DFT results

compound	space group	system	theory	remark	surface energy [J/m2]
tetragonal ScZn2Ga2 (100) surface	I4/mmm	7.8 Å thick film	LDA	doubtful: it includes the strain energy of another functional's geometry	1.5
orthorhombic MoCo3 (100) surface	Pmmn	4.0 Å thick film	EAM (force field)	-	1.8